## high quartz (SiO₂)
PBE results
remark: doubtful: it includes the strain energy of another functional's geometry
energy relative to the P1 structure: -24.82 meV/atom